First-principles data

Nb4Ta3Mo2 (P-3m1) by WC+SOC → calculated electronic band gap 0.00 eV
YZnPTe (R-3m) by HSE06+D3(BJ) → calculated electronic band gap 0.59 eV
Ta4Os2NiPdSn4 (I-4), (001) biaxial strain, ε = +3% by HSE06 hybrid DFT → calculated electronic band gap 0.73 eV
Zr5S4 (I4/m) by vdW-DF3-opt2 → calculated electronic band gap 0.00 eV